Simulation summary

formula	symmetry	case	method	result
NbTa2Si6	C222	neutral point defect Ta_Nb, 36-atom host supercell, chemical potentials taken from the elemental phases	PET-OMat-S (machine-learned potential)	formation energy 0.2 eV
In2PAs	I-42d	-	PET-OMat-S+D3(BJ) (machine-learned potential)	V/N 27 Å^3/atom